At the r²SCAN+SOC level, Ta3MoW4B4 (Amm2) (remark: doubtful: it includes the strain energy of another functional's geometry) shows a ΔH_mix relative to TaWB (P4/mbm) and MoWB (P4/mbm) of -7.140 meV per atom.